Calculated properties

4H-carborundum, Ti atom occupying a Si lattice site next to a vacancy on the Si sublattice, 4H polytype, charge -2, spin 1, on the hexagonal site of Si and the quasi-cubic site of Si, about Cs symmetry, nucleus: Ti with 4 C at 1.85 to 2.10 Å, part of the defect, 4.4 Å from the atom with the most spin | HSE | ∫(ρ↑ − ρ↓) dV over the atom's Voronoi cell -0.006 electrons | integrated d spin density inside the atomic PAW sphere -0.007 electrons
c-elemental silicon, substitutional Se dopant next to a vacancy, charge -1, spin 1/2, about Cs symmetry, nucleus: Si with 4 Si at 2.36 to 2.40 Å, 4.12 Å from the atom with the most spin, mean of 2 alike | r2SCAN on HSE06 geometries (remark: sensitive to the k-mesh) | ∫(ρ↑ − ρ↓) dV over the atom's Voronoi cell 0.034 electrons
monoclinic hafnium dioxide [P2<sub>1</sub>/c, monoclinic], Ti interstitial defect, charge -1, spin 1/2, about C1 symmetry, nucleus: Hf with 7 O at 2.03 to 2.25 Å, 5.15 Å from the atom with the most spin | HSE | ∫(ρ↑ − ρ↓) dV over the atom's Voronoi cell 0.007 electrons | integrated d spin density inside the atomic PAW sphere 0.007 electrons